Simulation summary

Within HSE, Tl3Zn2CrF9 (C2/m) is found to have a calculated band gap E$_{g}$ of 2.86 eV.
Within r²SCAN, MgPdF$_{4}$ (Cmmm) is found to have a m*$_{DOS}$ (electrons) of 5.0 mₑ, an electron effective density of states (Nc) at 300 K of 2.8e+20 per cm³, a separation between the lowest conduction band and the next one of the same spin of 0.20 eV, a valence-band hole effective mass of 6.8 mₑ, a hole DOS effective mass of 8.6 mₑ and a valence band effective density of states N$_{v}$ at 300 K of 6.3e+20 per cm³.
Within r²SCAN, MgAgGa$_{14}$ (P4/mmm) is found to have a reflectivity at 450 nm of 91 %, a reflectivity at 550 nm of 91 %, a reflectivity at 633 nm of 91 % and a reflectivity at 650 nm of 91 %.
Ca$_{3}$IrSn$_{3}$ (C2/m) was studied in r²SCAN, where its formation energy per atom equals -0.71 eV per atom.
Rb$_{3}$Rh$_{2}$O$_{4}$ (Cmcm) was studied in r²SCAN, where its Rh–O nearest-neighbor distance equals 1.97 Å and its Rb–O nearest-neighbor distance equals 2.75 Å.
Pb$_{2}$InAlS$_{5}$ (Cmc2$_{1}$) was studied in r²SCAN, where its energy above the ground-state hull equals 7 meV/atom, its cohesive energy E$_{c}$ equals 3.81 eV per atom, its ρ$_{calc}$ equals 5.63 g/cc and its E$_{form}$ (SOC) equals -0.818 eV per atom.
Rb3La2BiSe6 (C2/m) was studied in r2SCAN+rVV10, where its Bi quadrupolar coupling constant C$_{Q}$ (absolute value) equals 66.7 MHz and its highest nuclear quadrupole resonance frequency of bismuth equals 11.1 MHz.
Within r²SCAN, Sc$_{2}$HfCu (P4/mmm) is found to have a bare Drude plasma energy of 3.77 eV, a minimum principal-axis bare plasma energy ħω_p,min of 2.99 eV, a lowest plasmon energy ħω_pl of 14.39 eV, a −ε$_{1}$/ε$_{2}$ at 633 nm of 0.38, a fraction of incident sunlight absorbed by an opaque specimen of 40 % and a luminous transmittance T$_{lum}$ for a 10 nm thin film of 35 %.
Ca$_{2}$Ni$_{3}$Rh (R-3m) was studied in r²SCAN, where its 3d orbital population per Ni atom (occupied states) equals 9.0, its occupied Ni 3d band center relative to the Fermi level equals -1.62 eV, its 4d orbital population per Rh atom (occupied states) equals 8.7 and its occupied Rh 4d band center relative to the Fermi level equals -2.36 eV.
LiNbO3-type FeScO$_{3}$ was studied in r2SCAN+U, where its calculated band gap E$_{g}$ equals 2.97 eV.
Within r²SCAN, Gd2Ge2O7 (C2/m) is found to have a 4p orbital population per Ge atom (occupied states) of 1.0, a DOS-weighted average of E − E$_{VBM}$ over occupied Ge 4p states of -3.59 eV, a 2p orbital population per O atom (occupied states) of 5.0 and a DOS-weighted average of E − E$_{VBM}$ over occupied O 2p states of -1.80 eV.
TaRh$_{3}$Al$_{2}$ (P4/mmm) was studied in r²SCAN, where its B$_{0}$ equals 232 GPa.
GeVF4 (Pmn21) was studied in r2SCAN+U, where its VBM offset between the two spin channels equals 2.33 eV and its spin splitting between the conduction band edges equals 0.22 eV.
Within r2SCAN+U, MnAlF$_{5}$ (C2/c) is found to have a modulus of rigidity of 42.2 GPa, a Young's modulus of 108 GPa, a Poisson's coefficient ν of 0.28, a ρ$_{calc}$ of 3.50 g/cc, a B of 76.3 GPa and an elastic anisotropy (universal index) of 3.0. In experiments on MnAlF5 (Ama2), the density is 3.52 g/cm³ (pycnometry).
Within r2SCAN+U, Sr$_{4}$MoO$_{6}$ (C2/c) is found to have a magnetic moment per atom of 0.00 μB per atom.
ordered Cs$_{1.5}$Rb$_{0.5}$ReO$_{4}$ (C2/m) was studied in r²SCAN, where its Re–O nearest-neighbor distance equals 1.76 Å, its Rb–O nearest-neighbor distance equals 2.81 Å and its Cs–O nearest-neighbor distance equals 2.87 Å.
KZnCrCl$_{6}$ (P-31c) was studied in r2SCAN+U+rVV10, where its saturation magnetization equals 0.15 T.
CaPt$_{4}$Ge$_{2}$ (P4$_{2}$/mnm) was studied in r²SCAN, where its modulus of rigidity equals 45.0 GPa, its Young's modulus equals 124 GPa, its Poisson's coefficient ν equals 0.38, its ρ$_{calc}$ equals 13.3 g/cc, its B equals 167 GPa and its elastic anisotropy (universal index) equals 0.33.
Y$_{3}$Rh$_{5}$Si$_{2}$ (P4/mbm) was studied in r²SCAN, where its cell volume per atom equals 17.4 Å³/atom.
Within r²SCAN, Y5InSi2 (I4/mcm) is found to have an average atomic basin volume of yttrium from Bader analysis of 19.4 Å3, an average atomic basin volume of indium from Bader analysis of 46.8 Å3 and an average atomic basin volume of silicon from Bader analysis of 32.4 Å3.
Within r2SCAN+rVV10, Rb$_{3}$SbSe$_{3}$ (P2$_{1}$3) is found to have a Sb–Se nearest-neighbor distance of 2.58 Å and a Rb–Se nearest-neighbor distance of 3.37 Å.
Within r2SCAN+rVV10, C$_{6}$H$_{4}$IN$_{3}$ (P2$_{1}$/c) is found to have an average atomic basin volume of carbon from Bader analysis of 10.4 Å3, an average atomic basin volume of hydrogen from Bader analysis of 5.9 Å3, an average atomic basin volume of nitrogen from Bader analysis of 12.6 Å3 and an average atomic basin volume of iodine from Bader analysis of 40.7 Å3.
C$_{12}$H$_{16}$NiS$_{8}$ (P1) was studied in r2SCAN+rVV10, where its 3d orbital population per Ni atom (occupied states) equals 8.7, its DOS-weighted average of E − E$_{VBM}$ over occupied Ni 3d states equals -2.25 eV, its 2p orbital population per C atom (occupied states) equals 3.2, its 1s orbital population per H atom (occupied states) equals 0.6, its DOS-weighted average of E − E$_{VBM}$ over occupied H 1s states equals -5.91 eV and its 3p orbital population per S atom (occupied states) equals 4.1.
Within HSE, Mo(PO$_{4}$)F (C2/m) is found to have a calculated smallest direct band-gap energy E$_{g}$,dir of 2.16 eV.